Within harmonic transition-state theory on r²SCAN+rVV10//rev-vdW-DF2, the reaction Mo((CH3)3CN)2(N(CH3)2)2* → Mo((CH3)3CN)2(CH3NCH2)(N(CH3)2)* + H* on Mo(110) precovered with 1.1 (CH3)3CN per nm² (in-plane cell area 1.75 nm²) (remark: the same calculation in rev-vdW-DF2 missed its lab check on clean surfaces' barriers; may be too fast, as any rise to the separated fragments isn't counted) is found to have a log10 of the reaction probability per collision from the gas (300 °C, if the layer doesn't block it) of 0.0. Within harmonic transition-state theory on RPBE//rev-vdW-DF2, the reaction AlH3(N(CH3)3)* → AlH2(N(CH3)3)* + H* on Ru(0001) precovered with 13.8 Al per nm² (1.02 nm² cell) (remark: the surface itself rearranges; no saddle, as the path falls straight to the products; may be too fast, as any rise to the separated fragments isn't counted; further bonds break past the saddle) is found to have a log10 of the reaction probability per collision from the gas (300 °C) of -4.6. *C₂H₄ → *CH₂CH + *H on CH₃C*-precovered Rh(111), 6.0 CH₃C* nm⁻² (in-plane cell area 1.01 nm²) was studied in harmonic transition-state theory on r²SCAN+rVV10//rev-vdW-DF2 (remark: the same calculation in rev-vdW-DF2 missed its lab check on clean surfaces' barriers; any barrier to entering the layer is left out; the slab's lower magnetic state isn't used), where its log10 of the reaction probability per collision from the gas (300 °C, if the layer doesn't block it) equals 0.0. MoF₆* → MoF₅* + F* on Si-terminated tetragonal MoSi₂(112) with 9.7 F/nm² preadsorbed (in-plane cell area 1.24 nm²) was studied in harmonic transition-state theory on r²SCAN+rVV10//rev-vdW-DF2 (remark: the same calculation in rev-vdW-DF2 missed its lab check on clean surfaces' barriers; the barrier may be too high, as the path starts above the reactants' lowest state; the surface itself rearranges; the layer rearranges into a higher form than its reference, and a lower one may exist; may include a further rebuilding of the surface; any barrier to entering the layer is left out), where its log10 of the reaction probability per collision from the gas (300 °C, if the layer doesn't block it) equals 0.0. the dissociation of adsorbed SiH(CH₃)₃ into adsorbed Si(CH₃)₃ and H on F-precovered Ir(111) (11.6 F atoms per nm²) (in-plane cell area 1.03 nm²) was studied in harmonic transition-state theory on r²SCAN+rVV10//rev-vdW-DF2 (remark: the same calculation in rev-vdW-DF2 missed its lab check on clean surfaces' barriers; any barrier to entering the layer is left out; may be too fast, as any rise to the separated fragments isn't counted), where its log10 of the reaction probability per collision from the gas (300 °C, if the layer doesn't block it) equals 0.0.